First-principles data

## wurtzite-stannite copper cadmium tin sulfide, antisite Cu on the Sn sublattice
r²SCAN with HSE06 band edges results
(0/-) defect level above the top of the valence band: 0.02 eV
(0/-) defect level below the bottom of the conduction band: 1.11 eV

## tungsten dinitride [No. 227], N vacancy
HSE06 results
(+/0) defect level above the top of the valence band: 1.38 eV
(+/0) defect level below the bottom of the conduction band: 0.00 eV